binary-encounter-Bethe (BEB) theory on Hartree-Fock orbitals with an ωB97M-V threshold predicts that gaseous AlMe(NMe3) (name: methyl(trimethylamine)aluminium) (remark: not checked against measurements) has a σ_ion (total, electron impact, 8 eV) of 1.12 Å², a σ_ion (total, electron impact, 10 eV) of 2.30 Å², a σ_ion (total, electron impact, 12 eV) of 3.31 Å², a σ_ion (total, electron impact, 15 eV) of 4.91 Å², a σ_ion (total, electron impact, 20 eV) of 8.42 Å² and a σ_ion (total, electron impact, 30 eV) of 13.4 Å².
HSE06-D3//r2SCAN+rVV10 predicts that atomic H adsorbed on Si(100)-(2×1), with one Cl on each dimer atom (coverage 0.85 per nm²) (remark: not checked against measurements; a bond of the surface opens) has an E_ads (negative for stable adsorption) of -1.23 eV and a binding energy relative to ½ H2 (negative = more stable than ½ H2) of 1.04 eV.
ωB97M-V//r2SCAN+rVV10 with a CCSD(T) cluster correction gives the reaction Cl* + SiMe3(NMe2) → NMe2* + SiMe3Cl (SiMe3(NMe2) = (dimethylamino)trimethylsilane) on β-Si3N4(0001) covered with Cl (6.0 nm⁻²) and NH (6.0 nm⁻²) (A = 1.50 nm² per cell) (remark: not checked against measurements) a ΔE_rxn (separated reactants → adsorbed products) of -0.65 eV, a ΔE_r for non-interacting reactants going to non-interacting products of -0.29 eV and an energy cost of desorbing the volatile by-product of 0.36 eV.
PBE0-D3(BJ)//ωB97X-D3(BJ) predicts that the gas-phase dissociative ionization e⁻ + IrCp(NMe3) → IrCp + NMe3⁺ + 2 e⁻ (remark: not checked against measurements) has a thermochemical threshold at 0 K of 9.32 eV.